- α-quartz silica, complex of a B dopant on a Si site and an O vacancy, in its lowest form at each charge: DFT-HSE06 (remark: the pair may not be bound; not checked against measurements) relaxation volume of the defect with charge -1, electron chemical potential at the VBM -26.4 Å³, Ω_rel for q = -1 with E_F at the conduction-band minimum -43.2 Å³, change in formation energy per unit tensile biaxial strain in the (001) plane for charge state -1 with the Fermi level at the valence band maximum 82 meV/%, strain derivative of the defect formation energy for uniaxial stress along [100] (tensile strain positive), charge state -1, E_F at the VBM, minimum over defect orientations 11 meV/%, formation energy change per unit tensile strain under [100] uniaxial stress, highest value over orientations, q = -1, E_F at the valence band maximum 79 meV/%
- gaseous IrCp(PH3), name: (cyclopentadienyl)(phosphine)iridium: ωB97M-V//ωB97X-D3(BJ) (remark: not checked against measurements) vertical IP 6.38 eV, adiabatic IE 6.16 eV, vertical electron affinity 0.57 eV, electron affinity E(optimized neutral) − E(optimized anion) 0.86 eV, anion VDE 1.07 eV
- gaseous CuCl(C2Me2), name: (2-butyne)chlorocopper: PBE0-D3(BJ)//ωB97X-D3(BJ) (remark: not checked against measurements; the double hybrid and the other functionals disagree) vertical IP 8.73 eV, adiabatic IE 8.68 eV
- zircon-type hafnium silicate, C dopant on an O site: DD-RSH-CAM no-phonon line energy for hole trapping by the defect in charge state -1 4.74 eV, E_rel (h⁺ capture at q = -1) 1.16 eV, average vibrational quantum for hole capture by a center of charge -1 74 meV, lower limit on the Huang–Rhys factor for hole capture by a center of charge -1 15.7, ΔE_b (classical, nonradiative hole capture, q = -1) 2.75 eV, luminescence peak if a centre of charge -1 captures a hole radiatively 3.58 eV
- otherwise H-passivated Si(001)-2×1 surface with rebonded SB steps, reaction Si2H6(g) → SiH3* + SiH3* (dissociative adsorption) at two neighbouring rebonded atoms at a step's foot (bare Si and bare Si), 4.73 nm² cell: transition-state theory on RPBE//r2SCAN+rVV10 (remark: r2SCAN+rVV10 missed its lab check on barriers) log10 of the reaction rate per free site in s⁻¹ from the gas at 1 Torr and 400 °C -2.0, log10 of the reaction rate per free site in s⁻¹ from the gas at 1 Torr and 600 °C -0.9, log10 of the reaction rate per free site in s⁻¹ from the gas at 1 Torr and 800 °C -0.3, log10 of the reaction rate per free site in s⁻¹ from the gas at 1 Torr and 1000 °C 0.2
- Ru_Mo+V_S defect complex in free-standing 2H-MoS₂ single layer: rev-vdW-DF2 (remark: not checked against measurements) complex binding energy (neutral pair from neutral constituents, isolated defects minus complex) 1.54 eV
- dissociation of adsorbed SiClF into adsorbed SiF and Cl on Ni/Si-terminated NiSi(010) (b < a < c setting): harmonic transition-state theory on RPBE//rev-vdW-DF2 (remark: the surface itself rearranges) base-10 logarithm of the forward reaction rate constant in s⁻¹ at 200 °C 8.2, base-10 logarithm of the forward reaction rate constant in s⁻¹ at 300 °C 9.0, base-10 logarithm of the forward reaction rate constant in s⁻¹ at 400 °C 9.5, log₁₀(k_−1/s⁻¹), reverse step, per site with θ = 1 for each reacting adsorbate, T = 300 °C 5.4
- monoclinic (P21/c) Hf0.5Zr0.5O2 with La on 6.25% of the cation sites, Ga on 6.25% of the cation sites and compensating vacancies on 3.12% of the O sites, stress-free, one quasi-random Hf14Zr14La2Ga2O62 cell: r2SCAN+rVV10 average effective coordination number of La 6.9, average bond length l_av of La 2.406 Å, average effective coordination number of Hf 6.5, average bond length l_av of Hf 2.120 Å, average effective coordination number of Zr 6.6, average bond length l_av of Zr 2.139 Å
- clean (111) surface of aluminum, surface Al atom (bonded to 6 Al, and to C of the adsorbate; 0.6 Å above the adsorbate-free surface's top heavy atom) beside reacted InMe3 (split into C2H6In (on Al) and CH3 (on Al)), coverage 0.91 per nm²: r2SCAN on r2SCAN+rVV10 geometries (remark: other products may be lower) ground-state Bader charge of Al 1.00 e, Bader charge on core-ionised Al, counting the hole's positive charge -0.25 e
- gas-phase dissociative ionization e⁻ + Ti(SMe)4 → Ti(SMe)3⁺ + SMe + 2 e⁻: r2SCAN-D4//ωB97X-D3(BJ) (remark: not checked against measurements) E_th (thermochemical, 0 K) 9.84 eV
- zinc-blende SiGe (F-43m), vacancy of Si next to interstitial H, an ordered alloy, charge -1, spin 1, about C3v symmetry, nucleus: Ge with 4 Si at 2.40 Å, 4.06 Å from the atom with the most spin, mean of 3 alike: DFT-HSE06 (remark: the isotropic part lacks core polarization) isotropic ⁷³Ge hyperfine constant -3.78 MHz, ⁷³Ge dipolar hyperfine constant T (A∥ = a_iso + 2T) -0.74 MHz
- layered hexagonal (held flat) AlN with In on 16.7% of the cation sites, clamped to the wurtzite phase's (0001) plane at +1% biaxial strain, one quasi-random Al40In8N48 cell: r2SCAN+rVV10 average effective coordination number of Al 3.4, average bond length l_av of Al 1.840 Å, average effective coordination number of In 4.0, average bond length l_av of In 2.071 Å, average effective coordination number of N 3.3, average bond length l_av of N 1.860 Å
- Ir (Fm-3m), free-standing 1.09 nm thick (110) film, 8 atomic layers, with 9.5 O atoms/nm² adsorbed in an ordered layer on the top face: RPBE on rescaled r2SCAN geometries (remark: not checked against measurements) surface binding energy per adsorbed O atom with respect to ½ O₂ (negative if favourable, not ZPE-corrected) -1.65 eV
- the hcp Ru(0001) / Al-terminated Cmmm Al2Ti(001) junction, listed from the bottom up, matched at 15:4 surface cells, strained by up to 1.8%, each crystal's close-packed rows turned from the last one's by 13°: LAK + Landauer transport (remark: the same calculation in r2SCAN missed its lab check on sharp joins of pure metals; an idealized interface) specific resistance 3.78 fΩ m², electron reflection coefficient R (mean), bottom Ru side incidence 89.3 %, mean electron reflection probability, upper Al₂Ti side 47.0 %, G/A (Landauer) 0.1803 ×10¹⁵ S/m²
- amorphous In-Ga-Zn oxide (In:Ga:Zn = 3:1:2), O atom (bonded to 2 In and 1 Ga; 2.95 Å from the defect) at an O vacancy holding one H (charge -1; as H on metal; the missing O was bonded to 4 In; nearest metals In at 1.9 Å, In at 2.0 Å, In at 2.3 Å, In at 2.3 Å and Ga at 3.5 Å): HSE06 on r2SCAN geometries (remark: such values missed their lab check; a learned potential made the glass; metals trap two of the electrons, and in HSE06 such forms are almost never as stable as charge +1) nuclear quadrupole coupling constant C_Q of ¹⁷O 5.11 MHz
- isolated neutral V–Zn diatomic system, lowest electronic state found: scalar-relativistic r2SCAN relative energy E_rel of the second-lowest vs. the lowest electronic configuration found at 0.3 Å 0.87 eV, relative energy E_rel of the second-lowest vs. the lowest electronic configuration found at 0.45 Å 0.59 eV, relative energy E_rel of the second-lowest vs. the lowest electronic configuration found at 0.5 Å 0.27 eV, relative energy E_rel of the second-lowest vs. the lowest electronic configuration found at 0.6 Å 0.20 eV, relative energy E_rel of the second-lowest vs. the lowest electronic configuration found at 0.8 Å 0.43 eV, relative energy E_rel of the second-lowest vs. the lowest electronic configuration found at 0.9 Å 0.43 eV
- clean (111) surface of copper, intact adsorbed acetone, coverage 1.14 per nm²: r2SCAN on r2SCAN+rVV10 geometries work function after adsorption 3.29 eV
- interstitial O in an Mo(110)-electroded amorphous SiO₂ stack with an areal O excess of 1.8 nm⁻², 1.4 Å from the electrode's outer plane at interface 2, 8.9×10¹³ per cm²: DFT-PBEsol (remark: one site in one model; includes a wider rearrangement of the stack; only its sign was checked against measurements) electron injection barrier shift (positive = EWF increase) 0.06 eV
- rutile titanium dioxide (P4₂/mnm), H in an interstitial position, charge +1, Cs symmetry, local vibrational mode: the highest of 2, mainly a stretch of O-H: PBEsol at r2SCAN's lattice (remark: the perfect host has unstable modes in r2SCAN) harmonic vibrational frequency 3327 1/cm
- InGaZnO₄ with an amorphous structure, O atom (neighbours Zn at 2.09 Å (which has 5 O), Ga at 2.11 Å (5 O), In at 2.14 Å (5 O), In at 2.18 Å (5 O)), defect-free, quenched sample 2, 1 eV broadening, energy scale calibrated to ZnO's measured peak: r2SCAN with half a core hole (remark: such values missed their lab check; a learned potential made the glass) O K-edge absorption threshold (taken at a cross-section of 0.25 Mb) 531.59 eV, absorption-weighted mean photon energy ⟨E⟩ at the O K edge from 528 to 548 eV 538.61 eV, energy of the 1st of 5 peaks in the oxygen K-edge X-ray absorption spectrum 533.3 eV, O K-edge absorption peak energy (2nd of 5 peaks) 534.8 eV, O K-edge XAS peak energy E_peak (3rd of 5) 536.9 eV, energy position of peak 4 of 5 in the O K-edge X-ray absorption near-edge structure 540.2 eV
- C2H2 adsorbed on amorphous HfO2 with 6.7 OH per nm², coverage 0.84 per nm², intact: ωB97M-V//r2SCAN+rVV10 (remark: not checked against measurements; one small patch, and a learned potential made the glass) adsorption energy (negative if bound) -0.62 eV
- Gd,Ta-codoped polar orthorhombic Hf₀.₅Zr₀.₅O₂ (Pca2₁) with 12.5% Gd and 12.5% Ta on the cation sites, stress-free, one quasi-random Hf12Zr12Gd4Ta4O64 cell, uniform polarization reversal through the tetragonal structure: DFT-PBEsol (remark: not checked against measurements) switching barrier E_b 36.5 meV per formula unit, total energy change on polarization reversal with the dopant configuration frozen -4.1 meV per formula unit, half of the polarisation reversal 2P_s along the c-axis 52.9 μC/cm²
- gaseous ZrBr3: PBE0-D3(BJ) r(Zr-Br) between the central atom and the ligand 2.473 Å, IAO atomic charge at the Zr centre 0.97 e, atoms-in-molecules (AIM) charge of the central Zr atom 1.81 e
- amorphous ternary oxide containing indium and gallium in a mole ratio of 1 to 1, O atom (bonded to 2 In and 1 Ga; 3.37 Å from the defect) at interstitial H (charge +1; as a hydroxyl; nearest metals Ga at 2.3 Å, Ga at 2.3 Å, Ga at 2.5 Å, Ga at 2.9 Å and In at 3.2 Å): DFT-r2SCAN (remark: not checked against measurements; a learned potential made the glass; without the cell's charged background, about 0.2 eV higher per unit of positive charge; with the core hole its sign may differ) initial-state O 1s binding energy relative to the average for oxygen in the defect-free film -0.19 eV, ΔE_B(O 1s, initial state) with respect to the same site in the defect-free cell 0.28 eV
- substitutional Al on Si sites at the (113) twin boundary in C54 TiSi₂, 1.4 solute atoms per nm², with a the shortest axis and c the longest: RPBE (remark: not checked against measurements) E_seg at the most stable site vs. the same site type in bulk TiSi₂ (negative if bound) -0.64 eV
- amorphous 2:1:2 indium-gallium-zinc oxide, O atom (bonded to 1 In, 1 Ga and 2 Zn; 3.64 Å from the defect) at interstitial H (charge +1; as a hydroxyl; nearest metals Ga at 2.3 Å, Zn at 2.4 Å, Ga at 2.5 Å, Ga at 2.9 Å and In at 3.3 Å): DFT-r2SCAN (remark: not checked against measurements; a learned potential made the glass; includes a lasting rearrangement of the glass; without the cell's charged background, about 0.2 eV higher per unit of positive charge; with the core hole its sign may differ) initial-state O 1s binding energy relative to the average for oxygen in the defect-free film 0.30 eV, ΔE_B(O 1s, initial state) with respect to the same site in the defect-free cell 0.06 eV
- O₂ molecule at an interstitial site in amorphous InGaZnO with an In:Ga:Zn ratio of 1:3:6, at a site beside a void where it rests at charge 0 as a triplet O2 molecule, with O bonded to no metal, and O bonded to no metal: HSE06 (relaxed in HSE06) (remark: a learned potential made the glass; not checked against measurements, and a related check on crystals missed; one site in one model) correlation energy U -0.01 eV
- La₅Ni₂Al₃ (Cmcm), r2SCAN structure, axes b < c < a: r2SCAN + Boltzmann transport with a constant mean free path (remark: not checked against measurements) orbital magnetoresistance with the field perpendicular to the current (three-axis average, field × mean free path = 100 T nm) 4.3 %, orbital magnetoresistance with the field perpendicular to the current (three-axis average, field × mean free path = 1000 T nm) 81 %, relative resistivity change from orbital motion in a longitudinal magnetic field, averaged over three axes at Bℓ = 100 T nm 2.2 %, relative resistivity change from orbital motion in a longitudinal magnetic field, averaged over three axes at Bℓ = 1000 T nm 34 %
- adlayer of Cp on Al-terminated γ-TiAl(110), 1.37 nm² cell: rev-vdW-DF2 (remark: not checked against measurements) mean reaction energy per adsorbate for forming the adlayer from CH₄(g) and H₂(g), at 0.7 nm⁻² 5.32 eV, mean reaction energy per adsorbate for forming the adlayer from CH₄(g) and H₂(g), at 1.5 nm⁻² 5.31 eV, mean reaction energy per adsorbate for forming the adlayer from CH₄(g) and H₂(g), at 2.2 nm⁻² 5.38 eV, mean reaction energy per adsorbate for forming the adlayer from CH₄(g) and H₂(g), at 2.9 nm⁻² 5.42 eV, mean reaction energy per adsorbate for forming the adlayer from CH₄(g) and H₂(g), at 3.7 nm⁻² 5.58 eV
- alpha-NaHg, r2SCAN structure, axes c < a < b: r2SCAN + Boltzmann transport with a constant mean free path (remark: this method missed its lab check; so anisotropic that a polycrystal's value can lie far from the mean) apparent Hall density at T = 295 K based on the magnitude of the average R_H 1.75 ×10²² cm⁻³, ratio of Hall mobility to mean free path (in nm) at 295 K 1.98 cm²/(V s)
- adsorbate-free GaN(101̄0), reaction Ga(CH3)3(g) → Ga(CH3)2* + CH3* (dissociative adsorption; Ga(CH3)2 goes to the N atom and CH3 to the Ga atom) at two top atoms that surface each other across a trough (bare Ga and bare N), 1.32 nm² cell: rev-vdW-DF2//r2SCAN+rVV10 (remark: r2SCAN+rVV10 missed its lab check on barriers) activation energy with respect to the adsorbed reactant 0.02 eV, relative energy of the transition state (zero = separated reactants) -1.33 eV, reverse activation energy 0.39 eV
- amorphous ternary oxide containing indium and zinc in a mole ratio of 1 to 1, In atom (with a share of the trapped electrons; neighbours O at 2.13, 2.20, 2.25 and 2.26 Å; nearest metal In at 2.97 Å; 1.69 Å from the defect) at an O vacancy (charge 0; the missing O was bonded to 2 In and 1 Zn; nearest metals In at 1.7 Å, Zn at 1.7 Å, In at 1.8 Å, Zn at 3.4 Å and Zn at 3.5 Å): DFT-r2SCAN (remark: a learned potential made the glass) sphere-projected s population difference for the same atom (defective minus defect-free) 0.10